DFT results

Crystal	Space group	System	Method	Result
YVOSe2	C2/m, no. 12	under 10 GPa	PBEsol+SOC	magnetic moment per atom 0.39 Bohr magnetons per atom
TiRhAg2	I4/mmm, no. 139	-	hybrid DFT (HSE06)	D(E) averaged from about 0.2 eV below to about 0.2 eV above EF 0.324 states/eV per atom; ⟨vF⟩ 4.982 10⁵ m/s
CaGa2S2Se2	Cccm, no. 66	-	DFT (PBEsol)	frequency of the lowest Γ-point optical mode (negative values denote imaginary frequencies) 54.32 1/cm; mean clamped-ion dielectric constant 6.741; direction-averaged n(0) 2.596
KLi2SbS4	I-42m, no. 121	+1.5% [110]/[001] shear strain	SCAN	computed bandgap 2.47 eV